V₃CrSe₆ (space group P-1), (30-2) slab, outermost layer V3CrSe6, subsurface V3CrSe6
functional: r2SCAN
specific surface energy: 0.67 J m-2

In₂BiSe₄ (space group P4/nnc), substitutional Sb impurity at the Se site (Sb_Se)
functional: r2SCAN+rVV10 with HSE06 band edges
unpaired electron count at charge +3: 0.00
unpaired electron count at charge +2: 1
unpaired electron count at charge +1: 0.00
unpaired electron count at charge 0: 1
unpaired electron count at charge -1: 0.00